Simulation summary

Crystal  Space group  System  Functional  Remark  Result
amorphous InZnO_x (In/Zn = 2/1)  -  O atom (bonded to 3 In and 1 Zn; 3.34 Å from the defect) at an O vacancy with one H 2.8 Å away (charge -1; as H on metal; the missing O was bonded to 3 In; the metals nearest to the vacant site are In at 1.4 Å, Zn at 2.0 Å, Zn at 2.4 Å, In at 2.5 Å and Zn at 3.2 Å)  HSE06 on r2SCAN geometries  such values missed their lab check; a learned potential made the glass; the structure isn't a minimum in HSE06; it may ionize in a larger cell; metals trap two of the electrons, and in HSE06 such forms are almost never as stable as charge +1  C_Q (e²qQ/h) of ¹⁷O 1.94 MHz
amorphous H₁₂Si₁₀₈ (a-Si:H, 10 at.% H)  -  reaction Si-H + HCl → Si-Cl + H2 of one molecule with one Si-H bond, lowest obtained in a survey of bonds of the same type  rev-vdW-DF2 on r2SCAN+rVV10 geometries  barely checked against measurements; a learned potential made the glass; some cells of the glass have a lower form; probably about 0.2 eV too low, to judge by coupled cluster on molecules; a higher saddle may lie on the way  transition state energy ETS (referenced to the free gas and pristine glass) 0.44 eV
GeO2 on Ge(001)  -  O atom (bonded to 2 Ge at 1.74 to 1.76 Å with an angle of 128°; 4.2 Å from the defect's centre; at the interface) at a Ge dangling bond (backed by three Ge) (charge 0; spin moment 1 μB; 1.4 Å into the Ge from the interface) in a stack  HSE06 ΔSCF  atoms' shifts narrowly missed their lab check; one small model of the interface; the mean of any spin-split line  EB − ⟨EB⟩ for O 1s (average taken inside the amorphous GeO₂ without the defect) -0.73 eV
SiH₃Cl* → SiH₃* + Cl* step on PtSi(011) with Si termination, axes b < a < c, and 17.7 Pt per nm² preadsorbed  -  cell cross-section 1.58 nm^2  optB88-vdW//rev-vdW-DF2  the same calculation in rev-vdW-DF2 missed its lab check on clean surfaces' barriers; the path may rise further; only an estimate, as no saddle converged; further bonds break past the saddle; the top lies below the separated reactants or products  transition-state level on the energy profile, with the gas-phase reactant as zero -0.65 eV
wurtzite aluminum nitride  -  B_{Al}-Mg_{Al} pair, charge +1, spin 1, about Cs symmetry, nucleus: Mg with 4 N at 1.99 to 2.35 Å, part of the defect, 2.88 Å from the atom with the most spin  PBEsol on HSE06 geometries  -  magnesium-25 quadrupole coupling constant eQV_zz/h 18.4 MHz; net spin within the atom's Voronoi cell 0.018 electrons
baddeleyite (zirconium dioxide)  -  point defect Ga_{Zr}, charge +1, spin 1, about C1 symmetry, nucleus: O with 1 Ga at 2.13 Å and 2 Zr at 2.28 to 2.36 Å, with the most spin  PBEsol on HSE06 geometries  a lower, rearranged state exists  isotropic ¹⁷O HFCC -11.4 MHz; anisotropic ¹⁷O hyperfine coupling constant b (A∥ = a + 2b) -43.1 MHz; oxygen-17 quadrupole coupling constant (QCC) -8.35 MHz; net spin within the atom's Voronoi cell 0.636 electrons
3C-silicon carbide  F4̄3m  point defect Mo_{Si}, net magnetization 1 μB (q = +1), 2 μB (q = 0)  r2SCAN  such energies were too low in their lab check  vertical emission energy for recombination of a conduction band electron with the defect in charge state +1 0.49 eV; vertical photoionization energy for electron emission from charge state 0 1.09 eV; vertical optical emission energy, defect to valence band, charge 0 before capture 0.63 eV; vertical optical transition energy for hole ionization at q = +1 1.23 eV
monoclinic CuAl  C2/m  randomly placed F atoms on Cu sites, 6.0 defects per 100 lattice sites, i.e. 12% of the Cu sublattice  PBEsol  many defects may have changed form on relaxing  RMS atomic displacement from lattice sites 0.41 Å; ε₁,max over all cells, relative to the perfect crystal at equal volume, ±2 points 0.8 %
gaseous W(CO)4(py)  -  name: tetracarbonyl(pyridine)tungsten  ωB97M-V without VV10//ωB97X-D3(BJ)  -  dipole moment μ 10.69 D
SiH3CH3 adsorbed on Si-terminated MnP-type RhSi(011) (axes b < a < c) precovered with 4.4 PF3 per nm²  -  cell cross-section 1.58 nm^2  RPBE//rev-vdW-DF2  the same calculation in rev-vdW-DF2 missed its lab check on clean surfaces; it binds differently on the clean surface  coverage-induced change in adsorption energy from the clean surface (positive if weaker) -0.01 eV
fluorine incorporated in place of oxygen in an amorphous oxide of In, Ga and Zn in the atomic ratio 5:1:6  -  oxygen site, original nearest neighbors: Ga 1.84 Å, In 2.06 Å, In 2.16 Å  HSE06  a learned potential made the glass; not checked against measurements; one site in one model; includes a lasting rearrangement of the glass  Fermi level, counted upwards from the conduction band minimum, at which the ion takes two electrons and parts into a neutral O vacancy and a distant ion (charge +1) 0.32 eV
transition state for the gas-phase silylation reaction Ga(CH₃)₃ + Si₂Cl₆ → Ga(SiCl₃)(CH₃)₂ + SiCl₃CH₃  -  singlet pathway  ωB97X-D3(BJ)  -  forming Si–C bond length 2.23 Å; MBO of the forming Si–C bond 0.56